## Sn2OI2 (C2/m), (11-2) surface
r2SCAN+rVV10 results
semilocal electron affinity χ = E_vac − EC: 3.48 eV
IE (semilocal DFT): 4.89 eV

## GaRh3O6 (R3)
HSE06 results
computed E_gap: 2.96 eV